Simulation summary

1. (100) BiBrSe surface (Pnma), Se termination above Bi: r2SCAN+rVV10 mean in-plane tensile surface stress 0.0 N/m
2. BaCaAu3 (Cmcm), (131) surface, ending in 2 Au over CaAu: r2SCAN mean in-plane tensile surface stress 0.5 N/m
3. (001) AlNi$_5$Zn$_2$ surface (I4/mmm), a half-occupied layer of Zn termination above 2 Ni: r2SCAN mean in-plane tensile surface stress 2.1 N/m
4. C20H32CdN4O6S2 (P-1), (110) surface, ending in OH2 over OH2 and CH: r2SCAN+rVV10 mean in-plane tensile surface stress 0.1 N/m
5. (111) Ba$_3$MgO surface (Pm$\bar{3}$m), a half-occupied layer of O termination above Ba$_3$Mg: r2SCAN+rVV10 mean in-plane tensile surface stress -0.4 N/m
6. (10$\bar{1}$0) AlB2-type B$_2$Sc surface (P6/mmm), a half-occupied layer of Sc termination above B: r2SCAN mean in-plane tensile surface stress 0.6 N/m
7. (001) Sc$_2$Te$_3$ surface (Immm), a half-occupied layer of Te termination above Sc: r2SCAN+rVV10 mean in-plane tensile surface stress -0.2 N/m
8. (11$\bar{1}$) BK$_3$P$_2$ surface (C2/c), K termination above P: r2SCAN+rVV10 mean in-plane tensile surface stress 0.2 N/m